DFT results

At the r2SCAN meta-GGA level, FeCoAlB2 (Amm2, no. 38) shows an unscreened Drude ħω_p of 3.61 eV, a minimum unscreened plasma energy over polarizations of 2.44 eV, a ħω of the lowest plasmon of 23.27 eV, a solar absorptivity of the opaque material of 53 %, a daylight transmission at 10 nm thickness of 33 % and a hyperbolic bandwidth of 0.00 eV.
At the r²SCAN+rVV10 shifted to the HSE06 gap level, C6H8O4 (P-1, no. 2) shows an absorption threshold for vertical transitions at α = 1 μm⁻¹ of 4.64 eV, a calculated excess of the optical onset over the energy gap of 0.00 eV, an absorption threshold for vertical transitions at α = 10 μm⁻¹ of 4.93 eV, an optical absorption coefficient for vertical transitions at a wavelength of 589 nm of 0.00 per μm and a theoretical maximum power conversion efficiency of a 0.5 μm thick solar cell from direct absorption of 0.0 %.